Formula  Symmetry  Case  measured  Functional  Remark  Result
YbCuIn5  P4/mmm  -  -  HSE06  doubtful  electronic density of states near the Fermi level (within about 0.2 eV) 0.337 states/eV per atom
orthorhombic Al4B3Sb7  Imm2  -  -  r²SCAN  -  cell volume per atom 24.3 Å3/atom
orthorhombic Al2Ta  Pnma  -  -  AM05  -  electronic density of states near the Fermi level (within about 0.4 eV) 0.403 states/eV per atom
tetragonal PdV  P4/mmm  -  -  vdW-DF-cx  -  electronic density of states near the Fermi level (within about 0.4 eV) 1.019 states/eV per atom
rhombohedral ZnSnEu3Te5  R3m  under biaxial strain of +3% in the (0001) plane, other dimensions fixed  -  PBEsol  -  magnetization M 2.10 μ_B/atom
CoPd4Zn  P4/mmm  -  -  PBEsol  -  density 11.15 g/cc; average nearest-neighbor distance 2.587 Å; lattice constant a 2.756 Å; c 10.79 Å; mean bond length between the Pd site and its 12 nearest neighbours 2.709 Å
WMo2Se4Te2  P3m1  +1.2% uniaxial strain along [11-20]  -  HSE06+D3  -  lattice constant a 3.338 Å; c 20.75 Å; density 7.800 g/cc; average nearest-neighbor distance 2.570 Å; minimum first-shell coordination distance d_min of Te 2.668 Å; longest Te bond length in the first coordination shell 2.676 Å
trigonal Al6In2Sb5As3  P3m1  -  -  HSE06  -  optical absorption threshold at 10 per micron 2.688 eV; 589 nm reflectivity 32.13 %; refractive index at 589 nm 3.609; imaginary refractive index (589 nm) 0.160; refractive index at 193 nm 1.146; imaginary refractive index (193 nm) 2.478
tetragonal MnPb2NSb  P4/mmm  -  -  HSE06  not the ground state  calculated Eg 0.00 eV
tetragonal Pb2Co2Ir2FeMn  P-4m2  -  -  r²SCAN  -  density 13.73 g/cc; average nearest-neighbor distance 2.708 Å; lattice constant a 4.443 Å; c 6.292 Å; mean bond length between the Pb site and its 8 nearest neighbours 2.722 Å
tetragonal PtCoAs  P4/nmm  using the CoNiAs cell parameters  -  HSE06  -  calculated Eg 0.00 eV
C4Br4S3  P-1  -  -  r2SCAN+rVV10  doubtful  harmonic average of the effective mass of holes over crystal directions 2.750 m_0
triclinic AlS2  P-1  -  -  HSE06+D3  -  calculated smallest valence-to-conduction band gap at the same k-point 2.578 eV; GH 11.20 GPa; polycrystalline Young's modulus (Hill) 27.72 GPa; Poisson's ratio (Voigt–Reuss–Hill average) 0.237
tetragonal FeMn  P4/nmm  -  -  PBEsol  -  cell volume per atom 10.7 Å3/atom
cubic GaRhV6  Pm-3  -  -  PBEsol  -  electronic density of states near the Fermi level (within about 0.2 eV) 1.105 states/eV per atom
hexagonal AuNi3  P6_3/mmc  using the Ni3In cell parameters  unstrained Ni0.75Au0.25 (alloy, Fm-3m): saturation moment per atom 0.32 μB (quenched solid solution, from saturation magnetisation extrapolated to 0 K)  mBEEF  -  magnetization M 0.53 μ_B/atom